Simulation summary

## the reaction RhCl(CO)2* + Si* → Rh(CO)2* + SiCl* on Rh(211) precovered with 3.7 Si per nm², 1.07 nm² cell
r2SCAN+rVV10//rev-vdW-DF2 results
remark: the same calculation in rev-vdW-DF2 missed its lab check on clean surfaces' barriers; a bond is so stretched that an adsorbate may be little more than its pieces; a ligand is bound by another atom than usual; an adsorbed state may be short-lived; it may split as it lands; the slab's lower magnetic state isn't used
E_act vs. separately adsorbed reactants: 0.95 eV

## reaction Zr(N(CH3)2)3(Cp)* + H* → Zr(N(CH3)2)2(Cp)* + HN(CH3)2* on Al-terminated D023-ZrAl3(110)
rev-vdW-DF2 results
remark: this method missed its lab check; the saddle is only one stage's, and another may be higher; DFT didn't follow the whole path
E_act vs. separately adsorbed reactants: 1.10 eV